{"formula": "tetragonal OsO2 (osmium(IV) oxide)", "sg": "P42/mnm", "xc": "GGA-PBEsol", "calculated band-gap energy [eV]": 0.00}
{"formula": "LiI", "sg": "P-3m1", "xc": "RS-DDH", "calculated band-gap energy [eV]": 6.45, "observed": "LiI (rock salt, Fm-3m): band gap = 6.1 eV (mostly low-temperature values)"}
{"formula": "Au2In", "sg": "I4/mmm", "case": "on the lattice of Au2Al", "xc": "r2SCAN meta-GGA", "calculated band-gap energy [eV]": 0.00}
{"formula": "FeSeS", "sg": "Pmn21", "case": "+2.25% shear strain between [010] and [001]", "xc": "HSE06 hybrid DFT", "calculated band-gap energy [eV]": 1.81}